Q: What does DFT (r2SCAN) give for a Ga atom (bonded to 4 O; 3.55 Å from the defect) at interstitial H (charge +1; as a hydroxyl; nearest metals Zn at 2.4 Å, In at 2.6 Å, In at 2.7 Å, Zn at 2.9 Å and Zn at 3.0 Å) in InGaZnO4 (amorphous, quench rate = 3 K/ps) (remark: such values missed their lab check; a learned potential made the glass)?
A: The ⁷¹Ga quadrupolar coupling constant C_Q is -17.1 MHz and the EFG asymmetry parameter η is 0.43.

Task: estimate the RPBE//r2SCAN+rVV10 result for the reaction O-H* + AlCl3 → O-AlCl2* + HCl (first ligand exchange) on amorphous SiO2 with 4.1 OH per nm² (1.45 nm² cell) (remark: r2SCAN+rVV10 missed its lab check on barriers; a lower path may exist; one patch of a glass that a learned potential made).
Answer: activation barrier from the adsorbed state 0.80 eV, transition state energy with respect to the isolated reactants -0.08 eV, reverse reaction barrier relative to the adsorbed product state 0.13 eV and maximum uphill energy along the full pathway through desorption, from any state to any later one 0.80 eV